Computed values

Q: What does r²SCAN give for In2GaN2As in P3m1 (+3% shear strain between [1-100] and [11-20]) (remark: without LO-TO splitting)?
A: The highest phonon wavenumber at q = 0 (without LO–TO splitting) is 597 cm-1.

Task: estimate the AM05 result for Pt8Sn in I4/mmm, No. 139.
Answer: D(E) averaged from about 0.2 eV below to about 0.2 eV above E_F 1.011 states/eV per atom